Simulation summary

Crystal & Space group & Case & Method & Remark & Result \\
\hline
rhombohedral aluminum fluoride & - & interstitial titanium & r2SCAN with HSE06 band edges & a lower state may be missing; the guest may have taken a host atom's site; the carriers may be the host's own; a charge may not be stable & highest stable defect charge state 4 e \\
cubic Y2O3 & Ia-3 & C on Y's site, on the 24d site with 6 O neighbours at a mean 2.28 Å & DD-RSH-CAM & this method missed its lab check & highest stable defect charge state 1 e \\
ordered In0.125Al0.875N & Cm & magnesium substitutional on aluminum, ordered compound, not a random alloy, Wyckoff site 2a, 4 × N at d_avg = 1.91 Å & DFT-HSE06 & a lower state may be missing; a further charge may be stable; not checked against measurements & highest stable defect charge state 0.00 e; minimum stable charge q_min -1 e \\
isolated Al adatom on an unsupported 1T-PtS2 monolayer & - & - & DFT-HSE06 & - & most positive thermodynamically stable charge 1 e; most negative thermodynamically stable charge -1 e \\
wurtzite aluminum nitride & P6_3mc & iridium substitutional on aluminum & DD-RSH-CAM & - & highest stable defect charge state 2 e \\
ordered Ge0.25Si0.75 & P-4m2 & sulfur substitutional on germanium, alloy with ordered site occupancies & DFT-HSE06 & a further charge may be stable; this method missed its lab check & highest stable defect charge state 2 e; minimum stable charge q_min 0.00 e \\
beta-Si3N4 & P63/m & Pt on Si's site & r2SCAN with HSE06 band edges & a charge may not be stable; the carriers may be the host's own & highest stable defect charge state 2 e \\
hexagonal La2O3 & P-3m1 & interstitial C & DFT-HSE06 & a lower state may be missing; this method missed its lab check & highest stable defect charge state 4 e; minimum stable charge q_min -2 e \\